Computed values

r²SCAN+rVV10 gives the band of the antisymmetric Si-O stretch of O bonded to two Si (mixed with the Si-O stretch of OH bonded to Si; bend of OH bonded to Si; the lower in wavenumber of 2 such; 2 modes per cell) at the reacting site after the step O-H* + O-Si(nPr)Cl2* → (O)2Si(nPr)Cl* + HCl (earlier: Si(nPr)Cl3 binds at O-H and loses Cl as HCl) on amorphous SiO2 with 4.1 OH/nm² (lateral cell size 1.5 nm²) (remark: not checked against measurements; one small patch, and a learned potential made the glass; the product may have lower forms) an infrared intensity (per cell, field normal to the surface) of 58 km/mol.

r²SCAN+rVV10 predicts that the band of the skeletal bend at C bonded to four Si (mixed with the motion of the slab's own bonds; symmetric Si-C stretch of C bonded to four Si; one mode per cell) at the reacting site after the step Si2H6(g) → Si2H5* + H* (at the two atoms of one dimer (bare Si and bare C)) on clean Si(001)-(2×1) surface (lateral cell size 2.4 nm²) (remark: not checked against measurements; the product may have lower forms) has an infrared intensity (per cell, field normal to the surface) of 0.1 km/mol.

r²SCAN+rVV10 gives the band of the antisymmetric N-C stretch of CH bonded to two C and N (mixed with the rock of CH3 bonded to C; one mode per cell) at the reacting site after the step SiH3(NiPr2) → SiH3* + NiPr2* on bare Ru(0001) (1.0 nm² cell) (remark: not checked against measurements; the product may have lower forms) an infrared intensity (per cell, field normal to the surface) of 0.0 km/mol.

r²SCAN+rVV10 gives the band of the skeletal bend at N bonded to two C and Hf (mixed with the Hf-N stretch of N bonded to two C and Hf; rock of CH3 bonded to N; the higher in wavenumber of 2 such; one mode per cell) at the reacting site after the step SiMe2(NMe2)2 → SiMe2(NMe2)* + NMe2* on pristine m-HfO2(-111) surface (lateral cell size 1.3 nm²) (remark: not checked against measurements; the product may have lower forms) an infrared intensity (per cell, field normal to the surface) of 13 km/mol.

r²SCAN+rVV10 gives the band of the O-H stretch of hydrogen-bonded OH bonded to two Al (the higher in wavenumber of 2 such; one mode per cell) at the reacting site after the step O-H* + O-HfCl3* → (O)2HfCl2* + HCl (earlier: HfCl4 binds at O-H and loses Cl as HCl) on hydroxylated α-Al2O3(0001), with 15.3 bridging OH per nm² (1.4 nm² cell) (remark: not checked against measurements; the product may have lower forms) an infrared intensity (per cell, field normal to the surface) of 0.0 km/mol.

rev-vdW-DF2 gives the band of the rock of CH3 bonded to N (mixed with the antisymmetric deformation of CH3 bonded to N; the highest in wavenumber of 3 such; 2 modes per cell) at the reacting site before the step N-Hf(NH2)(NMe2)2* + NH3 → N-Hf(NH2)2(NMe2)* + HNMe2 (earlier: Hf(NMe2)4 binds at N-H and loses NMe2 as HNMe2, then NH3 replaces the grafted group's NMe2 with NH2, releasing HNMe2) on β-Si3N4(0001) with 6.0 NH2 and 6.0 NH per nm² (1.5 nm² cell) (remark: not checked against measurements) an infrared intensity (per cell, field normal to the surface) of 18 km/mol.

DFT-PBEsol predicts that the band of the bend of OH bonded to Ga (the higher in wavenumber of 2 such; one mode per cell) at the reacting site before the step O-H* + AlMe3 → O-AlMe2* + CH4 on amorphous InGaZnO4 with 6.9 OH/nm² (lateral cell size 1.2 nm²) (remark: not checked against measurements; one small patch, and a learned potential made the glass) has an infrared intensity (per cell, field normal to the surface) of 21 km/mol.